[BEEF-vdW, on RPBE's structures] (120) orthorhombic Fe1 Ge2 Ni1 Ta2 surface in Pmn2_1, slab: large: E_ads(H) from BEEF-vdW = -0.72 eV
[BEEF-vdW, on RPBE's structures] Zr3TiC4 in R-3m, (01-18) surface, slab: large: E_ads(H) from BEEF-vdW = -0.62 eV, E_ads(N) from BEEF-vdW = -0.62 eV, BEEF-vdW adsorption energy difference (H minus N) = 0.00 eV
[BEEF-vdW, on RPBE's structures] (001) tetragonal Pt7 Te1 surface in I4/mmm, slab: large: E_ads(H) from BEEF-vdW = 0.82 eV, OOH adsorption energy (BEEF-vdW) = 3.98 eV, BEEF-vdW adsorption energy difference E_ads(H) − E_ads(OOH) = -3.16 eV
[BEEF-vdW, on RPBE's structures] HfZrS3 in C2/m, (10-1) surface: E_ads(H) from BEEF-vdW = 0.34 eV
[BEEF-vdW, on RPBE's structures] (0001) trigonal C2 Ge2 Ti1 Zr2 surface in P-3m1, slab: large: E_ads(H) from BEEF-vdW = -0.26 eV, OH adsorption energy (BEEF-vdW) = -0.31 eV, BEEF-vdW adsorption energy difference E_ads(H) − E_ads(OH) = 0.06 eV
[BEEF-vdW, on RPBE's structures] (110) cubic Ba1 Pt1 Sn1 surface in P2_13: E_ads(H) from BEEF-vdW = -0.25 eV, CO adsorption energy (BEEF-vdW) = -1.17 eV, BEEF-vdW adsorption energy difference E_ads(H) − E_ads(CO) = 0.92 eV
[BEEF-vdW, on RPBE's structures] (100) monoclinic Al3 Ge2 Pt6 Si1 surface in P2_1, slab: large: E_ads(H) from BEEF-vdW = -0.10 eV, CO adsorption energy (BEEF-vdW) = -0.31 eV, BEEF-vdW adsorption energy difference E_ads(H) − E_ads(CO) = 0.22 eV
[BEEF-vdW, on RPBE's structures] (112) tetragonal Al2 Ga1 Ti1 surface in I4/mmm, slab: large: E_ads(H) from BEEF-vdW = -0.30 eV, E_ads(N) from BEEF-vdW = -1.39 eV, BEEF-vdW adsorption energy difference (H minus N) = 1.08 eV
[BEEF-vdW, on RPBE's structures] (114) tetragonal Mg1 Pd2 Sb1 surface in I4/mmm, slab: large: E_ads(H) from BEEF-vdW = -0.10 eV, CO adsorption energy (BEEF-vdW) = -0.69 eV, BEEF-vdW adsorption energy difference E_ads(H) − E_ads(CO) = 0.59 eV
[BEEF-vdW, on RPBE's structures] (112) tetragonal Cu1 Ge1 Ti1 surface in I4/mmm, slab: large: E_ads(H) from BEEF-vdW = -0.22 eV
[BEEF-vdW, on RPBE's structures] (120) orthorhombic Au1 Cu1 Si2 Ti2 surface in Pmn2_1, slab: large: E_ads(H) from BEEF-vdW = -0.11 eV
[BEEF-vdW, on RPBE's structures] (001) monoclinic As9 Sb1 Ti2 W3 surface in C2/m, slab: large: E_ads(H) from BEEF-vdW = 0.25 eV, CO adsorption energy (BEEF-vdW) = -0.74 eV, BEEF-vdW adsorption energy difference E_ads(H) − E_ads(CO) = 1.00 eV
[BEEF-vdW, on RPBE's structures] (10-1) monoclinic Nb1 P1 Si1 surface in C2/m: E_ads(H) from BEEF-vdW = -0.28 eV
[BEEF-vdW, on RPBE's structures] (100) monoclinic Au1 Cu3 Zn2 surface in C2/m, slab: large: E_ads(H) from BEEF-vdW = 0.32 eV, CO adsorption energy (BEEF-vdW) = -0.34 eV, BEEF-vdW adsorption energy difference E_ads(H) − E_ads(CO) = 0.66 eV
[BEEF-vdW, on RPBE's structures] (103) orthorhombic C3 Sc1 Ta2 surface in Immm, slab: large: E_ads(H) from BEEF-vdW = -0.15 eV
[BEEF-vdW, on RPBE's structures] C40 NbSi2 in P6422, (11-21) surface, slab: large: E_ads(H) from BEEF-vdW = -0.03 eV